Crystal  System  Functional  Remark  Log10 of an upper bound on the high-pressure rate constant in s⁻¹ (200 °C)  Log10 of an upper bound on the high-pressure rate constant in s⁻¹ (300 °C)  Log10 of an upper bound on the high-pressure rate constant in s⁻¹ (400 °C)
gas-phase reaction Fe(C2Me2)(CO)4 → Fe(CO)4 + butyne  C2Me2: 2-butyne, butyne: 2-butyne  a collision-limit estimate on ωB97M(2)//PBE0-D3(BJ)  not checked against measurements; far from the other functionals; a ground state's spin is unsure  -2.4  1.5  4.2